lithium zinc nickel oxide (LiZn$_{7}$Ni$_{8}$O$_{16}$) [No. 166] was studied in r2SCAN+U (remark: the magnetic order is undecided), where its maximum local moment m$_{max}$ equals 1.65 Bohr magnetons, its magnetic polarization J equals 0.59 T and its absolute value of the spin polarization at E$_{F}$ equals 100 %.

Within r2SCAN+rVV10, U(C$_{2}$O$_{4}$)$_{2}$·2H$_{2}$O [No. 15] (remark: the magnetic order is undecided) is found to have a maximum local moment m$_{max}$ of 1.75 Bohr magnetons, a magnetic polarization J of 0.12 T and an energy change from FM to the most stable non-FM ordering of 0.0 meV per magnetic atom.

Within r2SCANh, calcium gallium tin oxide (Ca$_{23}$GaSn$_{4}$O$_{32}$) [No. 8] (remark: the magnetic order is undecided) is found to have a maximum local moment m$_{max}$ of 0.16 Bohr magnetons and a magnetic polarization J of 0.01 T.

Within r²SCAN, yttrium gallium carbide (Y$_{2}$GaC) [No. 194] is found to have a maximum local moment m$_{max}$ of 0.09 Bohr magnetons, a magnetic polarization J of 0.04 T and an absolute value of the spin polarization at E$_{F}$ of 76 %.

the Ti-Nb-Zn compound Ti$_{2}$NbZn [No. 225] was studied in r²SCAN (remark: the magnetic order is undecided), where its maximum local moment m$_{max}$ equals 0.32 Bohr magnetons, its magnetic polarization J equals 0.00 T, its absolute value of the spin polarization at E$_{F}$ equals 0.00 % and its energy change from FM to the most stable non-FM ordering equals -1 meV per magnetic atom.

Within r²SCAN, silver bismuth tantalum oxide (AgBi$_{3}$Ta$_{12}$O$_{36}$) [No. 1] is found to have a maximum local moment m$_{max}$ of 0.41 Bohr magnetons and a magnetic polarization J of 0.03 T.

Within r²SCAN, CePtSi [I41md] (remark: the magnetic order is undecided) is found to have a maximum local moment m$_{max}$ of 0.86 Bohr magnetons, a magnetic polarization J of 0.00 T, an absolute value of the spin polarization at E$_{F}$ of 0.00 % and an energy change from FM to the most stable non-FM ordering of -1 meV per magnetic atom.

Within r2SCAN+U, barium nickel fluoride (BaNi$_{2}$F$_{6}$) [No. 162] (remark: the magnetic order is undecided) is found to have a maximum local moment m$_{max}$ of 1.75 Bohr magnetons, a magnetic polarization J of 0.34 T and an energy change from FM to the most stable non-FM ordering of 0.0 meV per magnetic atom.

Within r²SCAN, gadolinium nickel phosphide (Gd$_{2}$NiP$_{2}$) [No. 194] (remark: the magnetic order is undecided) is found to have a maximum local moment m$_{max}$ of 7.02 Bohr magnetons, a magnetic polarization J of 1.69 T, an absolute value of the spin polarization at E$_{F}$ of 40 % and an energy change from FM to the most stable non-FM ordering of 1 meV per magnetic atom.

Within r²SCAN, Cs$_{16}$SeF$_{15}$ [No. 225] (remark: the magnetic order is undecided) is found to have a maximum local moment m$_{max}$ of 0.75 Bohr magnetons and a magnetic polarization J of 0.01 T.

Hg$_{8}$Cd$_{7}$IrTe$_{8}$Se$_{8}$ [No. 1] was studied in r2SCAN+rVV10, where its maximum local moment m$_{max}$ equals 1.31 Bohr magnetons, its magnetic polarization J equals 0.00 T, its absolute value of the spin polarization at E$_{F}$ equals 0.00 % and its energy change from FM to the most stable non-FM ordering equals -27 meV per magnetic atom.

Ne$_{63}$Li [No. 225] was studied in rev-vdW-DF2 (remark: the magnetic order is undecided), where its maximum local moment m$_{max}$ equals 0.38 Bohr magnetons and its magnetic polarization J equals 0.01 T.

Within r²SCAN, Zn35MnO36 [P3m1] (remark: the magnetic order is undecided) is found to have a maximum local moment m$_{max}$ of 3.97 Bohr magnetons, a magnetic polarization J of 0.07 T and an energy change from FM to the most stable non-FM ordering of 0.0 meV per magnetic atom.

the Gd-Rh compound GdRh [No. 221] was studied in r²SCAN, where its maximum local moment m$_{max}$ equals 7.08 Bohr magnetons, its magnetic polarization J equals 1.98 T, its absolute value of the spin polarization at E$_{F}$ equals 1 % and its energy change from FM to the most stable non-FM ordering equals 11 meV per magnetic atom. Experiment gives GdRh (phase not stated) a saturation moment per atom of 3.3 μB (4.2 K).

the Zr-Ni-Rh compound ZrNi$_{2}$Rh [No. 63] was studied in r²SCAN, where its maximum local moment m$_{max}$ equals 0.37 Bohr magnetons, its magnetic polarization J equals 0.15 T, its absolute value of the spin polarization at E$_{F}$ equals 73 % and its energy change from FM to the most stable non-FM ordering equals 12 meV per magnetic atom.

AgMn16Cr7O32 [P-1] was studied in HSE (remark: the magnetic order is undecided), where its maximum local moment m$_{max}$ equals 4.07 Bohr magnetons, its magnetic polarization J equals 0.06 T and its energy change from FM to the most stable non-FM ordering equals -36 meV per magnetic atom.

the Sr-Ni-Rh compound Sr$_{2}$NiRh [No. 160] was studied in r²SCAN (remark: the magnetic order is undecided), where its maximum local moment m$_{max}$ equals 0.18 Bohr magnetons, its magnetic polarization J equals 0.00 T, its absolute value of the spin polarization at E$_{F}$ equals 0.00 % and its energy change from FM to the most stable non-FM ordering equals 0.0 meV per magnetic atom.

Within r2SCAN+rVV10, mercury manganese chloride (HgMnCl$_{4}$) [No. 166] (remark: the magnetic order is undecided) is found to have a maximum local moment m$_{max}$ of 4.48 Bohr magnetons, a magnetic polarization J of 0.40 T and an energy change from FM to the most stable non-FM ordering of 0.0 meV per magnetic atom.

Within r²SCAN, iron silicide (Fe$_{4}$Si) [No. 87] is found to have a maximum local moment m$_{max}$ of 2.62 Bohr magnetons, a magnetic polarization J of 2.01 T, an absolute value of the spin polarization at E$_{F}$ of 26 % and an energy change from FM to the most stable non-FM ordering of 154 meV per magnetic atom.

Within r²SCAN, the Hf-Zn-Al compound HfZnAl [No. 74] (remark: the magnetic order is undecided) is found to have a maximum local moment m$_{max}$ of 0.21 Bohr magnetons, a magnetic polarization J of 0.00 T, an absolute value of the spin polarization at E$_{F}$ of 0.00 % and an energy change from FM to the most stable non-FM ordering of -3 meV per magnetic atom.

Within r²SCAN, chromium boride (Cr$_{5}$B$_{6}$) [No. 65] is found to have a maximum local moment m$_{max}$ of 1.48 Bohr magnetons, a magnetic polarization J of 0.00 T, an absolute value of the spin polarization at E$_{F}$ of 0.00 % and an energy change from FM to the most stable non-FM ordering of -16 meV per magnetic atom.

Ba2YO4 [I4/mmm] was studied in r²SCAN, where its maximum local moment m$_{max}$ equals 0.34 Bohr magnetons, its magnetic polarization J equals 0.09 T, its absolute value of the spin polarization at E$_{F}$ equals 30 % and its energy change from FM to the most stable non-FM ordering equals 6 meV per magnetic atom.

Ni7RhO16 [P-3m1] was studied in r2SCAN+U+rVV10 (remark: the magnetic order is undecided), where its maximum local moment m$_{max}$ equals 0.57 Bohr magnetons, its magnetic polarization J equals 0.05 T, its absolute value of the spin polarization at E$_{F}$ equals 100 % and its energy change from FM to the most stable non-FM ordering equals 0.0 meV per magnetic atom.

the Mn-Fe-Ga compound Mn$_{4}$Fe$_{2}$Ga$_{3}$ [No. 164] was studied in r²SCAN, where its maximum local moment m$_{max}$ equals 3.49 Bohr magnetons, its magnetic polarization J equals 1.80 T, its absolute value of the spin polarization at E$_{F}$ equals 35 % and its energy change from FM to the most stable non-FM ordering equals 20 meV per magnetic atom.